Computed values

crystal	space group	case	theory	remark	result
Y3RhIr2	P4/mmm	193Ir Mössbauer spectrum	DFT (r2SCAN)	-	Mössbauer quadrupole splitting of iridium -0.13 mm/s
VCrP	P-62m	-	r2SCAN + SOC	-	magnetocrystalline anisotropy constant 0.062 MJ/m³; magnetocrystalline anisotropy (MCA) 0.010 meV per magnetic atom
Na2AuAsI6	R3	-	r2SCAN+rVV10	-	Au-site V_zz 40.6 ×10²¹ V/m²; Au-site field-gradient asymmetry parameter 0.00; magnitude of the Au quadrupole coupling constant 538 MHz; maximum gold nuclear quadrupole resonance (NQR) frequency 269 MHz
AuIrI4	C2/c	193Ir Mössbauer spectrum	r2SCAN+rVV10	-	Mössbauer quadrupole splitting of iridium 0.49 mm/s; Ir-site V_zz 3.17 ×10²¹ V/m²; Ir-site field-gradient asymmetry parameter 0.21
Hf2Ru3Sb2	R3m	CB electrons	HSE06 + SOC	-	thermopower at 600 K for a doping level of 1e+18 cm⁻³ -848 uV/K; thermopower at 600 K for a doping level of 1e+19 cm⁻³ -652 uV/K; thermopower at 600 K for a doping level of 1e+20 cm⁻³ -454 uV/K; thermopower at 600 K for a doping level of 1e+21 cm⁻³ -260 uV/K
Ba4B2ON4	Cmce	Co substitutional on Ba (CoBa), Wyckoff site 8f, x = 0, y = 0.19, z = 0.31, optimal growth conditions for forming this defect	r2SCAN with HSE06 band edges	-	formation energy at the VBM for charge state +2 1.43 eV; formation energy at the VBM for charge state +1 1.83 eV
Y2RhIr4Ge3	P-4m2	-	DFT (r2SCAN)	-	Rh-site V_zz 0.87 ×10²¹ V/m²
La8Au2Si	C2/m	-	DFT (r2SCAN)	-	Au-site V_zz 15.0 ×10²¹ V/m²; Au-site field-gradient asymmetry parameter 0.66; magnitude of the Au quadrupole coupling constant 199 MHz; maximum gold nuclear quadrupole resonance (NQR) frequency 106 MHz; Si-site field-gradient asymmetry parameter 0.20
amorphous HfAl2O5	-	Cu on Al's site, mean over sites	hybrid DFT (HSE06)	this method failed its lab check; a learned potential made the glass; the carrier often lies away from the defect	ε(+1/0) − E_v 1.08 eV; E_c − ε(+1/0) 4.65 eV; ε(+1/-1) − E_v 1.21 eV; E_c − ε(+1/-1) 4.52 eV
MnScIrO6	P-31c	-	r2SCAN+U	-	stiffness matrix element C13 105 GPa
interface of In0.25Al0.5Ga0.25N with Ga0.3125Al0.6875N, (0001) orientation, at the in-plane lattice constant of GaN	-	-	HSE06 + SOC	this method failed a lab check: barrier for holes	VBO (In0.25Al0.5Ga0.25N relative to Ga0.3125Al0.6875N) 0.274 eV
Ba3EuIr2O9	C2/c	193Ir Mössbauer spectrum	DFT (r2SCAN)	-	Mössbauer quadrupole splitting of iridium 4.61 mm/s; Ir-site V_zz 29.9 ×10²¹ V/m²; Ir-site field-gradient asymmetry parameter 0.08